Simulation summary

Q: What does harmonic transition-state theory on RPBE//rev-vdW-DF2 give for the reaction MoO2I2* + Al* → MoO2I* + AlI* on Mo(321) precovered with 5.4 Al per nm² (1.11 nm² cell) (remark: it may split as it lands; may be too fast, as any rise to the separated fragments isn't counted)?
A: The lg(k_f/s⁻¹) at 200 °C, site-normalised, unit coverages is 11.2, the lg(k_f/s⁻¹) at 300 °C, site-normalised, unit coverages is 11.5 and the lg(k_f/s⁻¹) at 400 °C, site-normalised, unit coverages is 11.6.

Q: What does optB86b-vdW on r2SCAN geometries give for Au on Ta's site in TaSi2 (space group P6222) (rich limits set by the pure elements or spontaneous vacancies, ignoring other compounds) (remark: not checked against measurements)?
A: The heat of solution of bulk gold at the Ta-rich limit is 3.59 eV and the heat of solution of bulk gold at the Si-rich limit is 2.23 eV.

Q: What does LAK on r2SCAN geometries give for an In atom (neighbours O at 2.10, 2.14, 2.18 and 2.27 Å; H at 1.90 Å; nearest metal In at 3.27 Å; 1.9 Å from the defect) at an O vacancy holding one H (charge +1; as H on metal; the missing O was bonded to 3 In; nearest metals In at 2.1 Å, In at 2.2 Å, In at 2.3 Å, In at 3.5 Å and In at 3.8 Å) in amorphous 10:1:1 indium-gallium-zinc oxide (remark: such values missed their lab check, which had only other elements; a learned potential made the glass)?
A: The ¹¹⁵In nuclear quadrupole coupling constant (C_Q) is 117 MHz and the EFG asymmetry parameter η is 0.57.

Task: estimate the ωB97M-V//ωB97X-D3(BJ) result for gaseous AsOF2 (name: difluorooxoarsenic) (remark: not checked against measurements).
Answer: adiabatic ionization energy 11.04 eV, electron affinity at the fixed neutral geometry 3.73 eV, EA_adiab 4.08 eV and vertical electron detachment energy of the anion 4.34 eV

Task: estimate the HSE06-D3(BJ)//r2SCAN+rVV10 result for the etch step (*Ge)(*Si)(*SiF)SiF + HF(g) → (*Ge)(*SiF)SiF2 + *SiH (HF breaking the Si-Si back bond; Ge in place of one of the site's Si neighbours) on Si(100)(2×1) with two F atoms per dimer (one on each Si) (cell area 1.18 nm²) (remark: not checked against measurements).
Answer: energy of adsorption before reaction (negative = favourable) -0.32 eV and energy of the product state with respect to the non-interacting reactants -0.59 eV

Task: estimate the HSE06 (partly with r2SCAN force constants) + T-matrix and Boltzmann transport result for Cu in an interstitial position in bixbyite diindium trioxide (1E20 defects/cc, defect charge +1, free-carrier scattering off) (remark: the same calculation in r2SCAN missed its lab check on dopants that give free carriers; the defect's scattering is probably a little low).
Answer: avg. phonon-defect relaxation rate 1/τ_def (f = 0.5 THz) 0.39 ns⁻¹, avg. phonon-defect relaxation rate 1/τ_def (f = 1 THz) 14 ns⁻¹, avg. phonon-defect relaxation rate 1/τ_def (f = 1.5 THz) 330 ns⁻¹, avg. phonon-defect relaxation rate 1/τ_def (f = 2 THz) 91 ns⁻¹, avg. phonon-defect relaxation rate 1/τ_def (f = 3 THz) 81 ns⁻¹ and avg. phonon-defect relaxation rate 1/τ_def (f = 4 THz) 76 ns⁻¹

Task: estimate the DFT-PBEsol result for a rutile-type TiO2–SnO2 superlattice with (100) interfaces (2 and 1 cation planes in turn, stress-free, space group Pnn2) (remark: not checked against measurements; the rutile cell can't hold a distortion that may lower it).
Answer: calculated band gap 2.1 eV

Q: What does rev-vdW-DF2 give for adsorbed HCO on Co/Si-terminated CoSi2(110)?
A: The net atoms-in-molecules (AIM) charge of the adsorbate is -1.22 e, the Δφ on adsorption at 1.21 nm² per adsorbate is -0.13 eV and the highest harmonic wavenumber of the adsorbate is 3008 cm⁻¹.

Task: estimate the r2SCAN+rVV10 result for the CH2/m-HfO2(-111) adsorption system, fluorinated surface with 18.3 fluorine atoms/nm² (intact molecule, surface coverage 0.76 nm^-2) (remark: the surface is metastable, as it has a lower form; a bond of the surface opens).
Answer: net QTAIM charge of the adsorbate 0.13 e, change in vacuum level on adsorption -0.25 eV and modulus of the adsorbate's Hirshfeld-projected spin magnetic moment 0.00 μB

Q: What does DFT-r2SCAN give for an O atom (bonded to 3 Ga; 2.99 Å from the defect) at an O vacancy (charge +2; the missing O was bonded to 3 Ga; nearest metals Ga at 2.1 Å, Ga at 2.1 Å, Ga at 2.3 Å, Ga at 2.7 Å and Ga at 3.1 Å) in non-crystalline Ga2O3 (remark: such values missed their lab check; a learned potential made the glass)?
A: The oxygen-17 quadrupolar coupling C_Q is 4.37 MHz and the EFG asymmetry parameter η is 0.41.

Q: What does r2SCAN+rVV10 give for rutile TiO2 with 1 Si for Ti in 16 formula units (stress-free, space group Fmmm, the ideal rutile cell's axes a ≤ b) (remark: this method missed its lab check; functionals disagree on whether it's polar; undoped rutile TiO2 comes out much too soft)?
A: The soft TO mode frequency for E ∥ a is 103 cm⁻¹, the frequency of the b-polarised soft phonon is 103 cm⁻¹, the c-axis soft-mode frequency is 52 cm⁻¹, the soft-mode fraction of the ionic dielectric constant along a is 0.24, the soft-mode fraction of the ionic dielectric tensor component ε_ion,bb is 0.24 and the c-axis soft-mode contribution normalized to the c-axis ionic dielectric constant is 0.59.

Q: What does RPBE ΔSCF on r2SCAN+rVV10 geometries give for a C atom (in C4CrO4; bonded to O and Cr, and to Ru of the surface) of reacted Cr(CO)6 (split into C4CrO4 (on Ru) and 2 × CO (on Ru)) on clean Ru(0001) (adsorption density 0.99 nm⁻²) (remark: not checked against measurements; other products may be lower)?
A: The carbon 1s binding energy plus the work function of the adsorbate-free surface, relative to the 1s binding energy of carbon bonded to oxygen and chromium in Cr(CO)6 vapor is -3.36 eV.

Q: What does r2SCAN on r2SCAN+rVV10 geometries give for a C atom (in C8H8O2Ru; bonded to O and Ru; one of 2 alike) of the adsorbed product of the step Ru(chd)(CO)3 → Ru(chd)(CO)2* + CO (chd = 1,3-cyclohexadiene) on α-Al2O3 (0001) (hydroxylated, bridging OH: 15.3 nm⁻²) (adsorption density 0.73 nm⁻²) (remark: the product may have lower forms)?
A: The Bader charge on C in the ground state is 0.91 e, the Bader charge on C in the core-hole state, including the charge of the hole is 0.35 e and the gain in QTAIM electron population of the adsorbate due to the core hole (exaggerates the charge transfer) is 0.14.

Task: estimate the DFT-r2SCAN result for an O atom (bonded to 1 Si at 1.67 Å and 1 W at 1.91 Å with an angle of 103°; 2.1 Å into the amorphous SiO2 from the electrode's outer plane) in a stack of amorphous SiO2 layer between (110)-oriented tungsten electrodes with an additional 1.8 oxygen atoms per square nanometre (remark: one small model of the interface; the stack has a lower, rebuilt form).
Answer: Bader charge on O in the ground state -1.38 e and on-site electron population difference, core-hole state minus ground state, in bands within ~1 eV of E_F -0.04

Q: What does r2SCAN+rVV10//rev-vdW-DF2 give for Ta((CH3)3CNH2)(NH) adsorbed on N-terminated ε-TaN(10-11) (remark: the same calculation in rev-vdW-DF2 missed its lab check)?
A: The ΔE_form (ref. Ta(s), CH4(g), NH3(g), H2(g)) is 0.43 eV.

Q: What does r2SCAN+rVV10 give for the reaction W(CO)6 → W(CO)5* + CO* (dissociative adsorption) on clean W(110) (1.13 nm² supercell) (remark: not checked against measurements)?
A: The overall reaction energy, from the separated reactants to the product is -5.96 eV.

Task: estimate the CCSD(T)//ωB97X-D3(BJ) result for gaseous CoCp (name: (cyclopentadienyl)cobalt).
Answer: vertical ionization potential 6.82 eV and adiabatic ionization energy 6.86 eV

Q: What does LAK on r2SCAN geometries give for an O atom (bonded to 1 In and 2 Ga; 3.82 Å from the defect) at an O vacancy holding one H (charge -1; as H on metal; the missing O was bonded to 2 In and 1 Zn; nearest metals Zn at 1.8 Å, In at 2.3 Å, In at 2.3 Å, Ga at 3.2 Å and Ga at 3.7 Å) in amorphous InGaZnO4 with a low mass density of 4.75 g cm⁻³ (remark: such values missed their lab check; a learned potential made the glass; metals trap two of the electrons, and in HSE06 such forms are almost never as stable as charge +1)?
A: The oxygen-17 quadrupolar coupling C_Q is 5.04 MHz.

Q: What does harmonic transition-state theory on optB88-vdW//rev-vdW-DF2 give for the reaction Rh(acac)(CO)2* + O* → Rh(CH3C(O)CHC(CH2)O)(CO)2* + OH* on Rh(111) (acac: acetylacetonate) (remark: the same calculation in rev-vdW-DF2 missed its lab check on barriers; the barrier may be too low, as DFT didn't follow the whole path)?
A: The lg(k_f/s⁻¹) at 200 °C, site-normalised, unit coverages is 3.9, the lg(k_f/s⁻¹) at 300 °C, site-normalised, unit coverages is 5.5, the lg(k_f/s⁻¹) at 400 °C, site-normalised, unit coverages is 6.5 and the log10 of the reverse reaction rate per site in s⁻¹ at unit coverages and 300 °C is 4.3.

Task: estimate the DFT-r2SCAN result for a Zn atom (bonded to 5 O; 3.84 Å from the defect) at an O vacancy (charge +2; the missing O was bonded to 2 In and 1 Zn; nearest metals Zn at 2.1 Å, In at 2.4 Å, In at 2.4 Å, Zn at 3.0 Å and In at 3.3 Å) in amorphous In-Ga-Zn oxide (In:Ga:Zn = 5:1:6) (remark: such values missed their lab check; a learned potential made the glass; includes a lasting rearrangement of the glass).
Answer: zinc-67 quadrupolar coupling C_Q 13.9 MHz and EFG asymmetry parameter η 0.72

Q: What does binary-encounter-Bethe (BEB) theory on Hartree-Fock orbitals with an ωB97M-V threshold give for gaseous Rh(allyl) (name: (allyl)rhodium) (remark: not checked against measurements; Hartree-Fock's electronic state may differ from DFT's)?
A: The maximum of the total ionization cross section σ_ion(E) for electron collisions is 14.9 Å² and the E(σ_max) for electron-impact ionization is 72 eV.

Task: estimate the ωB97X-D3(BJ) result for the prereaction complex for the ligand exchange MoO2Cl2(g) + BH3(g) → MoH(O)2Cl(g) + BH2Cl(g) (S = 0).
Answer: S_rel (298 K, 1 bar, separated reactants as zero) -145.5 J/(mol K), d(Mo–B) of the additional bond between the reactants 2.39 Å, Mayer bond order for the additional inter-reactant Mo-B bond 0.28, d(O–B) of the additional bond between the reactants 1.47 Å, Mayer bond order for the additional inter-reactant O-B bond 0.83 and q_Hirshfeld (first reactant fragment) 0.09 e

Q: What does HSE06 + one-dimensional multiphonon theory give for Si-site Fe in α-quartz silicon(IV) oxide (net magnetization 3 μB (q = +1), 4 μB (q = 0)) (remark: from an extrapolated curve; such values missed their lab check badly, and real capture can be far faster)?
A: The direct MPE hole capture cross section at 300 K (initial charge 0) is 8.2e-16 cm², the direct MPE hole capture cross section at 150 K (initial charge 0) is 1e-15 cm², the direct MPE hole capture cross section at 450 K (initial charge 0) is 7.6e-16 cm², the direct multiphonon hole capture coefficient at 300 K for the defect in charge state 0 is 4.7e-09 cm³/s and the apparent activation energy E_σ for hole capture at charge 0, from the cross-section near 300 K is -0.01 eV.

Task: estimate the DFT-HSE06 result for wurtzite Al0.67Sc0.33N carrying Si on the cation sublattice at 4.17% site occupancy and C on the anion sublattice at 4.17% site occupancy (fully relaxed, single Al30Sc16Si2C2N46 SQS) (remark: not checked against measurements).
Answer: a lattice parameter 3.266 Å and c 4.977 Å